DFT results

| formula | symmetry | system | theory | remark | result |
|---|---|---|---|---|---|
| ordered Mg0.5Cd0.5Cl2 | No. 12 | 2D sheet, 2L | PBEsol+D3(BJ) | - | valence band maximum below the vacuum level 7.88 eV |
| Ga2NAs | P3m1 | (11-20) surface, 3.6 Å film | DFT-PBEsol | - | valence band maximum below the vacuum level 5.32 eV |
| Ge6Si5Sn | No. 25 | neutral Si vacancy (VSi) (site 3 of 3), 24-atom simulation cell | DFT-PBEsol | doubtful | net spin magnetization integrated over the cell 0.213 Bohr magnetons; largest local magnetic moment (spin contribution) 0.013 Bohr magnetons |
| ordered In0.5Ga0.5Se0.5Te0.5 | No. 156 | 2D sheet, 2L | DFT (LDA) | doubtful | valence band maximum below the vacuum level 4.79 eV |